Computed values

HfTiO4 [I-4m2], (100) surface, 9.7 Å film by LDA => valence band maximum below the vacuum level 6.58 eV
2H delafossite copper indium oxide(11-20) surface, thickness t = 8.3 Å by PBEsol => surface energy σ 0.95 J/m²